Compound, Space group, Case, Theory, Remark, Result
Au adatom on freestanding monolayer 1T-ZrS₂, -, -, r²SCAN+rVV10, depends on the cell's size; such values missed their lab check, (0/1-) thermodynamic transition level above the valence band edge 1.67 eV; (0/1-) thermodynamic transition level below the conduction band edge -0.14 eV; defect level ε(0/-1) with respect to the vacuum level -5.12 eV
HfZrO4, Pc, "Si on Hf's site next to a vacancy of O, an ordered alloy, in its lowest form at each charge", HSE06, not checked against measurements, (0/1-) thermodynamic transition level above the valence band edge 4.76 eV; rate of change with pressure of E_T − E_V for the (0/-1) level -14 meV/GPa; pressure coefficient of E_C − ε(0/-1) 25 meV/GPa
alpha-Al₂O₃, -, interstitial Mo, G0W0 from r²SCAN + r²SCAN relaxation energies, a lower state may be missing; less sure for a partly filled d or f shell; an unsure finite-size correction; the carriers may be the host's own; a charge may not be stable; the host's gap may be too narrow; the guest may have taken a host atom's site; not converged with the cell's size; not checked against measurements, (6+/5+) thermodynamic transition level above the valence band edge 1.35 eV
hexagonal GeO₂, -, Sb dopant on a Ge site, r²SCAN with HSE06 band edges, the host's gap may be too narrow; this method missed its lab check, (1+/1-) thermodynamic transition level above the valence band edge 3.83 eV; (1+/1-) thermodynamic transition level below the conduction band edge 1.65 eV
cubic Y₂O₃, -, interstitial Zn, G0W0 from r²SCAN + r²SCAN relaxation energies, a lower state may be missing; the host's gap may be too narrow; not converged with the cell's size; not checked against measurements, (2+/0) thermodynamic transition level above the valence band edge 4.54 eV
Sn-site Ag in free-standing SnO single layer, -, -, r²SCAN+rVV10 + SOC, such values missed their lab check, (1+/0) thermodynamic transition level above the valence band edge 0.00 eV; (1+/0) thermodynamic transition level below the conduction band edge 3.40 eV; defect level ε(+1/0) with respect to the vacuum level -5.86 eV; (0/1-) thermodynamic transition level above the valence band edge 0.73 eV; (0/1-) thermodynamic transition level below the conduction band edge 2.68 eV; defect level ε(0/-1) with respect to the vacuum level -5.13 eV
MgAl2O4 spinel, Fd-3m, C on Al's site, HSE06, the host's gap may be too narrow; this method missed its lab check, (1+/0) thermodynamic transition level above the valence band edge 4.31 eV; (1+/0) thermodynamic transition level below the conduction band edge 2.87 eV; (0/1-) thermodynamic transition level above the valence band edge 4.98 eV; (0/1-) thermodynamic transition level below the conduction band edge 2.20 eV
C, "Fd3̄m, #227", interstitial Si, G0W0 from r²SCAN + r²SCAN relaxation energies, a lower state may be missing; not converged with the cell's size; a charge may not be stable; the host's gap may be too narrow; not checked against measurements, (1-/2-) thermodynamic transition level above the valence band edge 5.67 eV
N_ads on the S surface of free-standing monolayer 2H-MoSSe (Janus), -, -, r²SCAN+rVV10, the same atoms are lower as another defect; such values missed their lab check, (1+/0) thermodynamic transition level above the valence band edge 0.51 eV; (1+/0) thermodynamic transition level below the conduction band edge 1.16 eV; defect level ε(+1/0) with respect to the vacuum level -5.37 eV; (0/1-) thermodynamic transition level above the valence band edge 1.34 eV; (0/1-) thermodynamic transition level below the conduction band edge 0.33 eV; defect level ε(0/-1) with respect to the vacuum level -4.54 eV
cubic InP, "F4̄3m, #216", "vacant P site, μ_tot(q = 0) = 1 μB, μ_tot(q = -1) = 0 μB", HISS, one charge is never the lowest (negative U); this method missed its lab check, (0/1-) thermodynamic transition level above the valence band edge 1.19 eV; (0/1-) thermodynamic transition level below the conduction band edge 0.54 eV
beta-Ga₂O₃, -, "Te dopant on an O site, O site with Ga coordination number 3 and average bond distance 1.91 Å, supercell moment 1 μB for charge +3, 0 μB for charge +2", r2SCAN, one charge is never the lowest (negative U); this method missed its lab check, (3+/2+) thermodynamic transition level above the valence band edge 0.79 eV; (3+/2+) thermodynamic transition level below the conduction band edge 2.24 eV
zinc-blende AlAs, F-43m, Ba on Al's site, HSE06, not checked against measurements, (0/1-) thermodynamic transition level above the valence band edge 1.16 eV; (0/1-) thermodynamic transition level below the conduction band edge 0.93 eV